Computed values

At the hybrid DFT (HSE06) level, an O atom (bonded to 2 Si at 1.60 to 1.61 Å with an angle of 162°; 6.0 Å into the amorphous SiO2 from the interface at the N face (000-1) of GaN) in a stack of SiO2 on polar GaN surfaces (remark: one small model of the interface) shows an intrinsic-atomic-orbital (IAO) charge of O (ground state) of -0.92 e.